Compound, Symmetry, Method, ΔEf [eV atom⁻¹], experimental value
lithium tetrafluoronickelate(II), "Imma, orthorhombic", PBE, -2.42, -
yttrium titanium oxide YTiO3, "R3c, rhombohedral", r2SCAN, -3.48, -
Ca(OH)2·H2O, "C2/m, monoclinic", r²SCAN+rVV10, -1.67, -
NaLiCoN, Pmmm, r2SCAN, -0.24, -
quadruple perovskite SrCu3Fe4O12, Im-3, r2SCAN, -1.44, -
palladium tin phosphide Pd3Sn2P2, "R-3m, rhombohedral", r²SCAN+rVV10, -0.28, -
calcium nickel oxide CaNi2O5, "P-1, triclinic", r²SCAN+U, -1.44, -
Tl3Au4Te3, P21/m, r²SCAN+rVV10, -0.17, -
GaBS3, Cc, r²SCANh, -0.59, -
KOH·H2O, "P21, monoclinic", HSE06+D3, -1.32, KOH(H2O) (phase not stated): formation enthalpy -179.6 kcal/mol (298 K)
TcO(SO4)·H2O, P-1, r2SCAN, -1.32, -
CaMn3Si2, P6/mmm, r2SCAN, -0.34, -
RbTiF5, P4/mmm, r²SCAN+U, -3.54, -
cesium thallium hafnium oxide CsTlHfO3, "Ama2, orthorhombic", r2SCAN, -2.38, -
Fe2Co4B3, I4/mcm, r2SCAN, -0.20, -
cesium sodium holmium iodide Cs2NaHoI6, "I4/m, tetragonal", r²SCAN+rVV10, -1.69, -
Lu2Fe3Co intermetallic, "R-3m, rhombohedral", PBE, -0.21, -
CuHgTeBr, "Pmma, orthorhombic", r²SCAN+rVV10, -0.28, -
Gd2Lu3Pb3 intermetallic, "P63/mcm, hexagonal", r2SCAN, -0.61, -
Gd2MgSiO6, "P21/c, monoclinic", r2SCAN, -3.40, -
half-Heusler HfPtGe, -, PBE, -0.95, -
lanthanum iron oxide LaFe2O6, "P-31m, trigonal", r2SCAN, -2.06, -
lithium manganese selenide Li2MnSe2, "R-3m, rhombohedral", r²SCAN+rVV10, -1.17, -
Nd2Au3Sn6, I4mm, r2SCAN, -0.49, -